Computed values

AgAu2Sc2InO6 (C2/m) by G0W0@r2SCAN (with r2SCAN's spin-orbit coupling added) => calculated least direct gap by G0W0 with spin-orbit coupling 2.01 eV, calculated excess of the least direct gap over the band gap by G0W0 with spin-orbit coupling 0.03 eV
Wadsley–Roth Nb9VO25 by G0W0@r2SCAN (with r2SCAN's spin-orbit coupling added) => calculated least direct gap by G0W0 with spin-orbit coupling 3.89 eV, calculated excess of the least direct gap over the band gap by G0W0 with spin-orbit coupling 0.25 eV
CsRb2VSe3S (Cmc21, #36) by G0W0@r2SCAN (with r2SCAN's spin-orbit coupling added) => calculated least direct gap by G0W0 with spin-orbit coupling 2.92 eV, calculated excess of the least direct gap over the band gap by G0W0 with spin-orbit coupling 0.00 eV
palladium thorium sulfide Pd2ThS4 (I41/a, #88) by G0W0@r2SCAN (with r2SCAN's spin-orbit coupling added) => calculated least direct gap by G0W0 with spin-orbit coupling 1.55 eV, calculated excess of the least direct gap over the band gap by G0W0 with spin-orbit coupling 0.03 eV
Be2B7N7Te2 (P3, #143) by G0W0@r2SCAN (with r2SCAN's spin-orbit coupling added) => calculated least direct gap by G0W0 with spin-orbit coupling 3.64 eV, calculated excess of the least direct gap over the band gap by G0W0 with spin-orbit coupling 0.63 eV
Ca2AlNbO6 (R3) by G0W0@r2SCAN (with r2SCAN's spin-orbit coupling added) => calculated least direct gap by G0W0 with spin-orbit coupling 6.23 eV, calculated excess of the least direct gap over the band gap by G0W0 with spin-orbit coupling 0.01 eV
BaLaAlHfO6 (F-43m) by G0W0@r2SCAN (with r2SCAN's spin-orbit coupling added) => calculated least direct gap by G0W0 with spin-orbit coupling 5.46 eV, calculated excess of the least direct gap over the band gap by G0W0 with spin-orbit coupling 0.00 eV
MgSc2Te4 (R-3m) by G0W0@r2SCAN (with r2SCAN's spin-orbit coupling added) => calculated least direct gap by G0W0 with spin-orbit coupling 2.39 eV, calculated excess of the least direct gap over the band gap by G0W0 with spin-orbit coupling 0.70 eV